DFT-r2SCAN predicts that an O atom (bonded to 1 In, 1 Ga and 1 Zn; 3.53 Å from the defect) at an O vacancy holding two H (charge +2; as one H on metal and a hydroxyl; the missing O was bonded to 2 Ga and 2 Zn; nearest metals Ga at 1.8 Å, Ga at 1.9 Å, Zn at 2.6 Å, Zn at 3.4 Å and Zn at 3.6 Å) in a-InGaZnO$_4$ (low density, 5.24 g/cc) (remark: not checked against measurements; a learned potential made the glass; includes a lasting rearrangement of the glass; without the cell's charged background, about 0.2 eV higher per unit of positive charge; with the core hole its sign may differ) has an initial-state O 1s binding-energy shift (relative to its element's mean in the defect-free film) of -0.30 eV and an initial-state O 1s binding-energy shift (relative to the same atom without the defect) of -0.01 eV.